Computed values

compound	case	theory	remark	Ge 2p BE shift vs. pristine crystal [eV]
germanium	interstitial O atom, at the measured lattice, charge 0, atom: Ge with 1 O at 1.79 Å and 3 Ge at 2.42 to 2.43 Å, 1.8 Å from the defect	PBEsol ΔSCF on r2SCAN geometries	such values missed their lab check; one k-point can split like atoms by about 0.3 eV; it made Ge-O's shifts about four times too small; r2SCAN's shift here is over 25% off that measured for like bonds	0.17